Computed values

Q: What does HISS give for the (11-20) facet of rhombohedral Hf$_{2}$S$_{3}$ (R-3, rhombohedral) (9.1 Å film)?
A: The calculated band gap is 0.00 eV.

Task: estimate the HSE12s result for the (11-20) facet of trigonal CsYSnCl$_{6}$ (P312, trigonal) (14.3 Å film).
Answer: calculated band gap 4.58 eV

Q: What does DD-r2SCANH give for orthorhombic ordered Ba$_{0.75}$Sr$_{0.25}$O$_{2}$ (Immm, orthorhombic)?
A: The calculated band gap is 5.44 eV.

Task: estimate the HISS result for orthorhombic Ta$_{3}$Nb$_{3}$W$_{4}$Mo$_{4}$ (Cmmm, orthorhombic).
Answer: calculated band gap 0.00 eV